DFT results

With DD-PBE0 on HSE06 geometries, we obtain for a defect pair of a substitutional As atom and a substitutional Zn atom (As_Si–Zn_Si) in diamond cubic Si (charge 0, spin 1/2, about Cs symmetry, nucleus: Si with 4 Si at 2.36 to 2.37 Å, 3.83 Å from the atom with the most spin, mean of 2 alike) (remark: the isotropic part lacks core polarization) a ²⁹Si Fermi contact term of -9.93 MHz and a b(²⁹Si) (A∥ = a + 2b) of -4.17 MHz.